Simulation summary

| Formula | Space group | Case | Method | Energy of formation [eV/atom] | observed |
|---|---|---|---|---|---|
| Al2Be3Cu | R-3m | - | r2SCAN | -0.07 | - |
| BaGaPbH | P3m1 | - | r2SCAN+rVV10 | -0.57 | - |
| Al6LaNdTh | P-3m1 | - | r2SCAN | -0.51 | - |
| LiRh3Y2 | R-3m | - | r2SCAN | -0.61 | - |
| Al2Be3Co | P4332 | - | r2SCAN | -0.25 | - |
| F6KP | R-3 | - | r2SCAN | -3.03 | F6KP (phase not stated): formation enthalpy = -2350.6 kJ/mol |
| CuAu-ordered Ga0.5Al0.5As | - | - | r2SCAN+rVV10 | -0.52 | - |
| Se14Sm6SnTl7 | R-3 | - | r2SCAN+rVV10 | -1.42 | - |
| Th4CuAl7 | P-6m2 | - | r2SCAN | -0.46 | - |
| CaMgO6Si2 | P-1 | - | r2SCAN | -3.16 | CaMgO6Si2 (diopside, C2/c): formation enthalpy = -3200.6 kJ/mol, or -3.3172 eV/atom (298 K) |
| B3Cu2I2N3 | P321 | - | r2SCAN+rVV10 | -0.87 | - |
| AcBPd2 | Cmcm | - | r2SCAN | -0.48 | - |
| O12Si4ThZn2 | P4/nbm | - | r2SCAN | -2.88 | - |
| Nb2Si3Zr3 | P63/mcm | - | r2SCAN | -0.86 | - |
| Zr5Te4 | I4/m | - | r2SCAN | -0.96 | - |
| damiaoite (In2Pt) | - | - | r2SCAN | -0.61 | - |
| RhPtGe | Pnma | - | r2SCAN | -0.43 | - |
| Cl2O8Pb3V2 | P2/c | - | r2SCAN+rVV10 | -1.87 | - |
| GeLa | Cmcm | nonmagnetic calculation | r2SCAN+rVV10 | -0.94 | - |
| Al2CuNi | P-3m1 | - | r2SCAN | -0.44 | - |
| Pt3Cd | Cmmm | - | PBE | -0.19 | - |
| La2Rh | I4/mcm | - | PBE | -0.47 | - |
| CaN2Sn2 | P-3m1 | - | r2SCAN+rVV10 | -0.47 | - |
| rammelsbergite (NiAs2) | Pnnm | - | r2SCAN | -0.28 | - |